{"formula": "Pr2Cu5Al5", "sg": "Pmmm", "xc": "r2SCAN", "lightness L*": 78, "CIELAB a*": 0.00, "b* (yellowness/blueness)": -2, "minimum plasma energy over polarizations [eV]": 4.42, "Ep,mid/Ep,max of the three principal plasma energies": 0.98, "flat-surface absorptance averaged over the solar spectrum [%]": 43}